DFT results

r2SCAN predicts that Mg2Zr3Ag2 (#65) has a L* (CIELAB colour) of 86, a CIE a* of 0.00, a b* of 6 and a CIELAB chroma C* of 6.
r2SCAN predicts that SrLaSn6 (#166) has a L* (CIELAB colour) of 87, a CIE a* of 0.00, a b* of 3 and a CIELAB chroma C* of 3.
r2SCAN predicts that Y2RhZn2 (#15) has a L* (CIELAB colour) of 77, a CIE a* of 2, a b* of -1 and a CIELAB chroma C* of 2.
r2SCAN gives Zr6Zn5Ga (#71) a L* (CIELAB colour) of 80, a CIE a* of -2, a b* of 4 and a CIELAB chroma C* of 4.
r2SCAN predicts that WMoB2 (#119) has a L* (CIELAB colour) of 84, a CIE a* of -4, a b* of 7 and a CIELAB chroma C* of 8.
r2SCAN predicts that Mg2Ni6C (Fm-3m) has a L* (CIELAB colour) of 77, a CIE a* of 4, a b* of 6 and a CIELAB chroma C* of 7.
r2SCAN predicts that Pd5Bi (#67) has a L* (CIELAB colour) of 83, a CIE a* of -1, a b* of 5 and a CIELAB chroma C* of 5.
r2SCAN gives TiMnIr2 (#225) a L* (CIELAB colour) of 81, a CIE a* of -1, a b* of 2 and a CIELAB chroma C* of 2.
r2SCAN predicts that ScRhIrZn (#47) has a L* (CIELAB colour) of 77, a CIE a* of -2, a b* of 0.00 and a CIELAB chroma C* of 2.
r2SCAN gives Mg4CuGa (C2/c) a L* (CIELAB colour) of 91, a CIE a* of 0.00, a b* of -1 and a CIELAB chroma C* of 1.
r2SCAN predicts that LaPt2Zn (R-3m) has a L* (CIELAB colour) of 77, a CIE a* of 3, a b* of -3 and a CIELAB chroma C* of 5.
r2SCAN predicts that VMo2Cr (#123) has a L* (CIELAB colour) of 83, a CIE a* of -1, a b* of 4 and a CIELAB chroma C* of 4.